{"formula": "CoNi2", "sg": "No. 164", "xc": "MACE-MPA-0 (machine-learned potential)", "lowest zone-center optical phonon frequency (negative if imaginary) [cm^-1]": 118.2}
{"formula": "PbSnTe2", "sg": "No. 2", "case": "P-1 site ordering", "xc": "r²SCAN", "computed band gap E_g [eV]": 0.38}